First-principles data

[BEEF-vdW on rev-vdW-DF2 geometries] (0001) face of bare cobalt, ordered monolayer of the carboxylic acid C5H10O2 (R-COOH → RCOO* + ½ H2, R = butyl), Γ = 4.76 molecules nm⁻², 1/cell (remark: this kind of calculation missed its lab check; such changes were mostly too negative): ΔWF upon coating = -1.41 eV
[optB88-vdW on rev-vdW-DF2 geometries] pristine anatase TiO₂(101), ordered monolayer of the thiol C11H22S (R-SH → RS* + H*, R = undec-10-enyl, H* on a surface anion), Γ = 5.17 molecules nm⁻², 2/cell (remark: this kind of calculation missed its lab check; such changes were mostly too negative; protons moved, so the layer isn't quite the equation's product): work function change upon coating (vacuum level shift, no band bending) = -1.07 eV
[BEEF-vdW on rev-vdW-DF2 geometries] (100) face of bare copper, ordered monolayer of the carboxylic acid C19H38O2 (R-COOH → RCOO* + ½ H2, R = octadecyl), Γ = 5.26 molecules nm⁻², 2/cell (remark: this kind of calculation missed its lab check; such changes were mostly too negative): ΔWF upon coating = -0.62 eV
[BEEF-vdW on rev-vdW-DF2 geometries] bare W(110), ordered monolayer of the thiol C2H6S (R-SH → RS* + ½ H2, R = ethyl), 4.04 molecules per nm², 2 per cell (remark: this kind of calculation missed its lab check; such changes were mostly too negative): ΔWF upon coating = -1.93 eV
[BEEF-vdW on rev-vdW-DF2 geometries] α-cristobalite SiO₂(101) with 4.9 Q³ silanols per nm², ordered monolayer of the silanetriol C11H24O3Si (O-H* + R-Si(OH)3 → O-Si(OH)2R* + H2O, R = undec-10-enyl), Γ = 4.9 molecules nm⁻², 2/cell (remark: this kind of calculation missed its lab check; such changes were mostly too negative; the silanes aren't cross-linked): work function change upon coating (vacuum level shift, no band bending) = 0.25 eV
[optB88-vdW on rev-vdW-DF2 geometries] unmodified WO₃(001) in the monoclinic phase, ordered monolayer of the alcohol C10H5F17O (R-OH → RO* + H*, R = 1H,1H,2H,2H-perfluorodecyl, H* on a surface anion), Γ = 1.84 molecules nm⁻², 1/cell (remark: this kind of calculation missed its lab check; such changes were mostly too negative; protons moved, so the layer isn't quite the equation's product): work function change upon coating (vacuum level shift, no band bending) = -0.43 eV
[optB88-vdW on rev-vdW-DF2 geometries] unmodified HfO₂(1̄11) in the monoclinic phase, ordered monolayer of the thiol C4H10S (R-SH → RS* + H*, R = butyl, H* on a surface anion), Γ = 4.58 molecules nm⁻², 2/cell (remark: this kind of calculation missed its lab check; such changes were mostly too negative; protons moved, so the layer isn't quite the equation's product): work function change upon coating (vacuum level shift, no band bending) = -0.74 eV
[optB88-vdW on rev-vdW-DF2 geometries] H:Si(100)-(2×1) with one Si–H bond per dimer atom, ordered monolayer of the alkene C14H12 (Si-H* + R-CH=CH2 → Si-CH2CH2R*, R = biphenyl-4-yl), Γ = 3.38 molecules nm⁻², 2/cell (remark: this kind of calculation missed its lab check; such changes were mostly too negative): work function change upon coating (vacuum level shift, no band bending) = -0.57 eV
[BEEF-vdW on rev-vdW-DF2 geometries] (110) face of bare molybdenum, ordered monolayer of the phosphonic acid C6H7O3P (R-PO(OH)2 → RPO3H* + ½ H2, R = phenyl), Γ = 3.58 molecules nm⁻², 1/cell (remark: this kind of calculation missed its lab check; such changes were mostly too negative): ΔWF upon coating = -1.77 eV
[optB88-vdW on rev-vdW-DF2 geometries] bare Ni(111), ordered monolayer of the thiol C2H6S (R-SH → RS* + ½ H2, R = ethyl), 4.81 molecules per nm², 1 per cell (remark: this kind of calculation missed its lab check; such changes were mostly too negative; noisy by about 0.05 eV): ΔWF upon coating = -2.02 eV
[r2SCAN+rVV10 on rev-vdW-DF2 geometries] bare Ta(110), ordered monolayer of the phosphonic acid C6H7O3P (R-PO(OH)2 → RPO3H* + ½ H2, R = phenyl), 5.21 molecules per nm², 2 per cell (remark: this kind of calculation missed its lab check; such changes were mostly too negative; a proton has passed between the heads, so the equation gives their average form): ΔWF upon coating = -3.11 eV
[r2SCAN+rVV10 on rev-vdW-DF2 geometries] bare Ag(111), ordered monolayer of the phosphonic acid C8H19O3P (R-PO(OH)2 → RPO3H* + ½ H2, R = octyl), 3.47 molecules per nm², 1 per cell (remark: this kind of calculation missed its lab check; such changes were mostly too negative): ΔWF upon coating = -0.57 eV
[BEEF-vdW on rev-vdW-DF2 geometries] bare (0001) surface of α-Al₂O₃, ordered monolayer of the phosphonic acid C6H6F9O3P (R-PO(OH)2 → RPO3H* + H*, R = 1H,1H,2H,2H-perfluorohexyl, H* on a surface anion), Γ = 3.41 molecules nm⁻², 2/cell (remark: this kind of calculation missed its lab check; such changes were mostly too negative; protons moved, so the layer isn't quite the equation's product; includes a rearrangement of the surface): work function change upon coating (vacuum level shift, no band bending) = 2.16 eV
[r2SCAN+rVV10 on rev-vdW-DF2 geometries] bare Cu₂O(111) surface, ordered monolayer of the alcohol C10H5F17O (R-OH → RO* + H*, R = 1H,1H,2H,2H-perfluorodecyl, H* on a surface anion), Γ = 3.23 molecules nm⁻², 1/cell (remark: this kind of calculation missed its lab check; such changes were mostly too negative; a non-stoichiometric surface may be more stable; protons moved, so the layer isn't quite the equation's product; includes a rearrangement of the surface): work function change upon coating (vacuum level shift, no band bending) = -0.54 eV
[optB88-vdW on rev-vdW-DF2 geometries] (111) face of bare rhodium, ordered monolayer of the thiol C4H10S (R-SH → RS* + ½ H2, R = butyl), Γ = 4.6 molecules nm⁻², 2/cell (remark: this kind of calculation missed its lab check; such changes were mostly too negative; noisy by about 0.05 eV): ΔWF upon coating = -1.70 eV
[BEEF-vdW on rev-vdW-DF2 geometries] bare TiN(100) surface, ordered monolayer of the phosphonic acid C8H19O3P (R-PO(OH)2 → RPO3H* + ½ H2, R = octyl), Γ = 4.48 molecules nm⁻², 2/cell (remark: this kind of calculation missed its lab check; such changes were mostly too negative): ΔWF upon coating = 0.51 eV
[rev-vdW-DF2] bare wurtzite ZnO(10-10), ordered monolayer of the thiol C12H26S (R-SH → RS* + H*, R = dodecyl, H* on a surface anion), 2.98 molecules per nm², 1 per cell (remark: this kind of calculation missed its lab check; such changes were mostly too negative): work function change upon coating (vacuum level shift, no band bending) = -1.19 eV
[BEEF-vdW on rev-vdW-DF2 geometries] bare Au(111), ordered monolayer of the phosphonic acid C12H27O3P (R-PO(OH)2 → RPO3H* + ½ H2, R = dodecyl), 4.58 molecules per nm², 1 per cell (remark: this kind of calculation missed its lab check; such changes were mostly too negative; without the herringbone reconstruction): ΔWF upon coating = -0.92 eV
[r2SCAN+rVV10 on rev-vdW-DF2 geometries] bare GaN(101̄0) surface, ordered monolayer of the thiol C18H38S (R-SH → RS* + H*, R = octadecyl, H* on a surface anion), Γ = 3.04 molecules nm⁻², 1/cell (remark: this kind of calculation missed its lab check; such changes were mostly too negative): work function change upon coating (vacuum level shift, no band bending) = -0.15 eV
[BEEF-vdW on rev-vdW-DF2 geometries] bare AlN(10-10), ordered monolayer of the thiol C12H26S (R-SH → RS* + H*, R = dodecyl, H* on a surface anion), 2.59 molecules per nm², 2 per cell (remark: this kind of calculation missed its lab check; such changes were mostly too negative): work function change upon coating (vacuum level shift, no band bending) = -0.61 eV
[optB88-vdW on rev-vdW-DF2 geometries] (0001) face of bare ruthenium, ordered monolayer of the thiol C4H10S (R-SH → RS* + ½ H2, R = butyl), Γ = 3.97 molecules nm⁻², 1/cell (remark: this kind of calculation missed its lab check; such changes were mostly too negative; noisy by about 0.05 eV): ΔWF upon coating = -1.49 eV
[BEEF-vdW on rev-vdW-DF2 geometries] bare rutile SnO2(110), ordered monolayer of the phosphonic acid C18H39O3P (R-PO(OH)2 → RPO3H* + H*, R = octadecyl, H* on a surface anion), Γ = 4.66 molecules nm⁻², 2/cell (remark: this kind of calculation missed its lab check; sensitive to the slab's thickness; such changes were mostly too negative; not every molecule is bonded to the surface; protons moved, so the layer isn't quite the equation's product): work function change upon coating (vacuum level shift, no band bending) = -2.03 eV